Ir2BaAs2 (I4/mmm), (001) facet, another cut by r2SCAN+rVV10 → surface formation energy 0.87 J m-2
Ga6Au2AgLi3O12 (P-31m) by an optimally tuned hybrid (PBE-based) → optimally tuned αSR 27.4 %, spread of the Wannier function used for tuning 1.31 Å²